Simulation summary

With r2SCAN, we obtain for tetragonal Mg₂Ni₄C (I4/mmm) a net magnetization of 0.00 μ_B/atom.
With r2SCAN, we obtain for HP-Bi₂O₃ (P31c) an ε_STH − ε_VBM of 0.99 eV and a self-trapped hole (STH) binding energy of 0.25 eV.
Calculations on Ni7Ge3 (C2/m) with r2SCAN yield a density of 9.22 g/cm^3, an energy relative to competing phases of 39 meV per atom, a cohesion energy of 4.62 eV atom⁻¹ and a N(E_F) of 0.49 per eV per atom.
Calculations on monoclinic Bi₂WO₆ (C2/m) with HSE06+D3 yield a net magnetization of 0.00 μ_B/atom.
With LDA against the same mixture relaxed again, we obtain for orthorhombic Sr₃Hg₃Sn₂ (Cmcm) (compare: mixture) an E(compound) − E(competing-phase mixture) in DFT-LDA of 21 meV per atom.
Calculations on the (111) surface of V3W3B8 (Pmm2) with r2SCAN yield a surface energy σ of 2.61 J/m2.
Calculations on a (101) slab of L10 NiZn with r2SCAN yield an adsorption energy of the undissociated H₂S molecule with the r²SCAN meta-GGA of -0.39 eV.
Calculations on a (010) slab of orthorhombic HfTi₂Ge (Cmcm) with r2SCAN yield a hydrogen adsorption energy calculated with the r²SCAN functional of -0.52 eV.